{"formula": "VW2MoSi8", "sg": "P4/mmm", "xc": "BEEF-vdW", "V/N [Å³ per atom]": 13.4}
{"formula": "Ba2AgSb", "sg": "Fm-3m", "xc": "r²SCAN", "enthalpy of formation [eV atom⁻¹]": -0.86}
{"formula": "KYSSe", "sg": "R3m", "xc": "r²SCAN", "average electron effective mass [mₑ]": 0.56}
{"formula": "Rb2NaGaI4", "sg": "P2/m, No. 10", "xc": "r²SCAN", "remark": "doubtful", "orientationally averaged effective hole mass (harmonic average) [mₑ]": 1.488}